Calculated properties

Crystal  Symmetry  Method  Result
Rh1 Te1 Y1  F-43m  r²SCAN  mass per unit volume 7.720 g/cm³; average nearest-neighbor distance 2.815 Å; cell length a 6.502 Å; average of the 4 shortest interatomic distances from the Y site 2.815 Å
Li2 Se3 Sn1  Imm2  SG4  electron effective mass m* 0.23 m₀
Zn3Se2Te  I-4m2  PET-OMat-S+D3(BJ) (machine-learned potential)  bulk modulus B$_0$ 57 GPa
Mo1 Nb2 P4 Ta1  Pmm2  r²SCAN  cell length a 3.279 Å; b-axis length 3.306 Å; c 11.47 Å; mass per unit volume 7.832 g/cm³; average nearest-neighbor distance 2.511 Å